Simulation summary

Q: What does HSE06 at r2SCAN's lattice give for the B–C complex (B<sub>Si</sub>–C<sub>Si</sub>) in 3C-SiC [F-43m, No. 216] (3C polytype, charge 0, Cs symmetry)?
A: The d<sub>min</sub>(C–C) at the defect is 1.576 angstrom and the mean B–C distance (defect B to 3 C neighbours) is 1.645 angstrom.

Task: estimate the HSE06 at r2SCAN's lattice result for the C–C complex (C<sub>O</sub>–C<sub>O</sub>) in m-ZrO<sub>2</sub> (charge +1, at a 3-fold site of O, C1 symmetry).
Answer: carbon–carbon bond distance in the defect centre 1.290 angstrom